Computed values

quartz (silica) (P3221, #154), silicon-site zirconium complexed with silicon-site aluminum (Zr_Si–Al_Si), charge 0, C1 symmetry, local vibrational mode: the only one, mostly of atoms other than the defect's Al, in a phonon gap
functional: r2SCAN
remark: its lab check passed, but had no case like this
wave number within the harmonic approximation: 1002 cm⁻¹
¹⁸O-labelled mode wavenumber in the harmonic approximation (label replacing one ¹⁶O at 1.75 Å from the Al of the defect): 965 cm⁻¹